formula; symmetry; case; theory; remark; N↑ − N↓ in the atom's Voronoi cell [electrons]
monoclinic hafnium oxide; P21/c; tungsten–calcium complex (W_Hf–Ca_Hf), charge -1, spin 1/2, about C1 symmetry, nucleus: Hf with 7 O at 2.04 to 2.23 Å, 3.41 Å from the atom with the most spin; r2SCAN on HSE06 geometries; -; 0.007
4H-silicon carbide; -; scandium–carbon complex (Sc_Si–C_Si), 4H polytype, charge 0, spin 1/2, on the hexagonal site of Si and the quasi-cubic site of Si, about Cs symmetry, nucleus: Si with 4 C at 1.84 to 1.88 Å, 1.86 Å from the atom with the most spin, mean of 2 alike; r2SCAN on HSE06 geometries; -; 0.006
c-silicon; -; tellurium–gallium complex (Te_Si–Ga_Si), charge 0, spin 1/2, about C3v symmetry, nucleus: Si with 3 Si at 2.33 to 2.34 Å and 1 Te at 2.62 Å, with the most spin, mean of 3 alike; DD-PBE0 on HSE06 geometries; "the cell is far too small for this state; sensitive to the k-mesh"; 0.073
ordered Hf0.5Zr0.5O2; Pc; fluorine–aluminum complex (F_O–Al_Zr), polar orthorhombic phase, Hf and Zr in alternate (001) planes, charge -1, spin 1/2, on the O site with 1 Hf and 2 Zr at a mean 2.11 Å, about C1 symmetry, nucleus: Hf with 7 O at 2.06 to 2.28 Å, 3.57 Å from the atom with the most spin; DD-PBE0 on HSE06 geometries; -; 0.004